Computed values

We ran PBEsol on the MnPt₂Al₄(0001) surface (R-3m, No. 166) (13.5 Å film) and found that its ⟨dNN⟩ is 2.528 angstrom, its vertical distance between the film's topmost and bottommost nuclei is 11.75 angstrom and its shortest interatomic distance is 2.508 angstrom. When the LuSn₂(001) surface (Cmcm, No. 63) (8.5 Å film) is calculated with r2SCAN, the ⟨dNN⟩ is 3.008 angstrom, the vertical distance between the film's topmost and bottommost nuclei is 6.735 angstrom and the shortest interatomic distance is 2.954 angstrom. When the Ag₃Zn₃Al(0001) surface (P6₃/m, No. 176) (11.1 Å film) is calculated with r2SCAN, the ⟨dNN⟩ is 2.743 angstrom, the vertical distance between the film's topmost and bottommost nuclei is 9.164 angstrom and the shortest interatomic distance is 2.717 angstrom. We ran r2SCAN on the V₅Si₃(101) surface (I4/mcm, No. 140) (8.4 Å film) and found that its ⟨dNN⟩ is 2.426 angstrom, its vertical distance between the film's topmost and bottommost nuclei is 6.849 angstrom and its shortest interatomic distance is 2.354 angstrom.